DFT results

Crystal	Space group	Case	measured	Theory	Remark	Result
RhCu2Al6	C2/m	+1% uniaxial strain along [100]	-	DFT-PBE	-	lattice parameter along the a axis 8.261 angstrom; lattice parameter b 5.913 angstrom; c lattice constant 6.601 angstrom; density ρ 4.337 g cm⁻³; average nearest-neighbor distance 2.509 angstrom; minimum first-shell coordination distance d_min of Al 2.494 angstrom
LiLaNb2O7	I-4m2	-	-	PBEsol+U	-	calculated minimum direct energy gap 1.682 eV
2H-tungsten diselenide	P63/mmc	+3% biaxial strain in the (0001) plane	unstrained WSe2 (P63/mmc): band gap 1.2 eV (indirect)	GW (G0W0 from PBE)	doubtful	calculated bandgap 1.3 eV
Sr2HfTiO6	Pmm2	+1.5% biaxial strain in the (001) plane	-	DFT-PBE	-	directionally averaged hole effective mass (harmonic mean) 1.381 m0